With revPBE, we obtain for NbWMo (P3m1) a DOS near EF (about ±0.2 eV) of 0.498 states/eV per atom and an avg. Fermi velocity vF of 7.653 10⁵ m/s.
Calculations on TiCo2Mn intermetallic (Fm-3m) with DFT (PBEsol) yield a DOS near EF (about ±0.2 eV) of 0.485 states/eV per atom, an avg. Fermi velocity vF of 2.854 10⁵ m/s, a DOS spin polarization near EF of 49.92 % and a maximum spin magnetic moment on a single atom of 2.995 μB.
With optB88-vdW, we obtain for Ta2Mo intermetallic (P-3m1) (keeping the W2Mo lattice) a DOS near EF (about ±0.2 eV) of 0.837 states/eV per atom and an avg. Fermi velocity vF of 4.984 10⁵ m/s.
With DFT (PBE), we obtain for Ni6SbTe2 (I4mm) (applied [001]–[100] shear of +3.38%) a DOS near EF (about ±0.2 eV) of 0.713 states/eV per atom.